Calculated properties

| Formula | System | Method | Remark | Bond dissociation energy at 0 K [eV] |
|---|---|---|---|---|
| reaction Sn(SiH3)3(g) → Sn(SiH3)2(g) + SiH3(g) | - | PBE0-D3(BJ)//ωB97X-D3(BJ) | not checked against measurements | 2.00 |
| reaction SbOF3(g) → SbF3(g) + O(g) | - | CCSD(T)//ωB97X-D3(BJ) | not checked against measurements | 2.12 |
| the gas-phase dissociation Ni(CO)3(PF3) → Ni(CO)2(PF3) + CO | - | B2GP-PLYP-D3(BJ)//ωB97X-D3(BJ) | not checked against measurements | 1.78 |
| the gas-phase dissociation ZnCl(acac) → ZnCl + acac | acac: acetylacetonato | B2GP-PLYP-D3(BJ)//ωB97X-D3(BJ) | not checked against measurements | 4.26 |
| reaction InHF2(g) → InHF(g) + F(g) | - | PBE0-D3(BJ)//ωB97X-D3(BJ) | not checked against measurements | 4.60 |
| reaction XeF2(g) → XeF(g) + F(g) | - | PBE0-D3(BJ)//ωB97X-D3(BJ) | not checked against measurements | 2.18 |
| the gas-phase dissociation ZnMe(NCO) → ZnMe + NCO | - | PBE0-D3(BJ)//ωB97X-D3(BJ) | not checked against measurements | 4.53 |
| gas-phase dissociation Hmmp → CH3OCH2C(CH3)2 + OH | parent molecule: 1-methoxy-2-methyl-2-propanol | PBE0-D3(BJ)//ωB97X-D3(BJ) | not checked against measurements | 3.92 |
| gas-phase dissociation BMe2(NMe2) → BMe(NMe2) + CH3 | - | B2GP-PLYP-D3(BJ)//ωB97X-D3(BJ) | not checked against measurements | 4.24 |
| reaction Rh(NH2)3(g) → Rh(NH2)2(g) + NH2(g) | - | r2SCAN-D4//ωB97X-D3(BJ) | not checked against measurements | 3.05 |
| the gas-phase dissociation PH2(SiMe3) → PH(SiMe3) + H | - | ωB97M-V//ωB97X-D3(BJ) | not checked against measurements | 3.50 |
| reaction SeBr(NH2)(g) → SeBr(g) + NH2(g) | - | r2SCAN-D4//ωB97X-D3(BJ) | not checked against measurements | 2.42 |